Simulation summary

Sr2CoTeO6 (P21/c, #14) by r2SCAN+U -> formation energy -2.24 eV per atom
SrCu9Au4 (I4/mcm, #140) by r2SCAN meta-GGA -> formation energy -0.16 eV per atom
MoF3 (P6322, #182) by r2SCAN+U -> formation energy -2.79 eV per atom
Pt5BeSi2 (P4/nmm) by r2SCAN meta-GGA -> formation energy -0.75 eV per atom
Au4WO5 (I4) by r2SCAN+U -> formation energy -0.83 eV per atom
MnP-type PdGe by r2SCAN meta-GGA -> formation energy -0.42 eV per atom
Li17Mg5Pd7Ge7Te4 (R3m, #160) by r2SCAN+rVV10 -> formation energy -0.70 eV per atom
MgNi6As4 (P-6m2, #187) by r2SCAN meta-GGA -> formation energy -0.31 eV per atom
Na3Sc2V3O12 garnet by r2SCAN meta-GGA -> formation energy -2.90 eV per atom
D019 Ti3Ga (P63/mmc) by r2SCAN meta-GGA -> formation energy -0.35 eV per atom
WPtGa4 (F222, #22) by r2SCAN meta-GGA -> formation energy -0.22 eV per atom
Sr3LuBi3 (R3c, #161) by r2SCAN+rVV10 -> formation energy -1.09 eV per atom
Ni4VO4(PO4)F2 (P21/c, #14) by r2SCAN+U -> formation energy -1.99 eV per atom
LiSbO2 (P21/c, #14) by r2SCAN+rVV10 -> formation energy -1.77 eV per atom
SnGeSb2Te2 (P3m1, #156) by r2SCAN+rVV10 -> formation energy -0.09 eV per atom
Sr2CuSi (R3m, #160) by r2SCAN+rVV10 -> formation energy -0.34 eV per atom
KCu3Se2 (P-3m1) by r2SCAN+rVV10 -> formation energy -0.46 eV per atom
LiZnTiWO6 (R3, #146) by r2SCAN+rVV10 -> formation energy -2.47 eV per atom
Sc2Mg12N3 (R-3m) by r2SCAN meta-GGA -> formation energy -0.63 eV per atom
Zn3AlSbTe3 (Pmn21, #31) by r2SCAN meta-GGA -> formation energy -0.49 eV per atom
Na6Ni3Si34 (R-3m) by HSE06 hybrid DFT -> formation energy -0.05 eV per atom
Cu6HfTaTe7I (Cm, #8) by r2SCAN+rVV10 -> formation energy -0.35 eV per atom
MnS (P63/mmc, #194) by r2SCAN+U -> formation energy -1.08 eV per atom [experiment: MnS (amorphous): formation enthalpy = -51.1 kcal/mol (298 K, precipitated)]
α-TiNI by rev-vdW-DF2 -> formation energy -1.26 eV per atom